## polar orthorhombic hafnium(IV) oxide (Pca21), defect pair of a substitutional magnesium impurity at the hafnium site and an oxygen-site vacancy, charge -1, spin 1/2, on the O site with 3 Hf at a mean 2.10 Å, about C1 symmetry, nucleus: O with 3 Hf at 2.06 to 2.15 Å and 1 Mg at 2.47 Å, 4.18 Å from the atom with the most spin
PBEsol on HSE06 geometries results
remark: the electron may be partly the host's own
isotropic hyperfine parameter a for ¹⁷O: -15.2 MHz
axial component of the ¹⁷O hyperfine tensor, (A∥ − A_iso)/2: -1.49 MHz
oxygen-17 quadrupole coupling constant (QCC): -1.25 MHz
net unpaired spin inside the atomic Voronoi polyhedron: 0.026 electrons